DFT results

At the r2SCAN level, Ca1 Ga8 Mn4 (space group I4/mmm) shows an electrons per atom (filled shells, Mn 3d) of 5.7, a band centre from the Fermi level (filled shells, Mn 3d) of -2.74 eV, an electrons per atom (filled shells, Ga 4s) of 1.2, a band centre from the Fermi level (filled shells, Ga 4s) of -6.63 eV, an electrons per atom (filled shells, Ga 4p) of 2.3 and a band centre from the Fermi level (filled shells, Ga 4p) of -3.77 eV.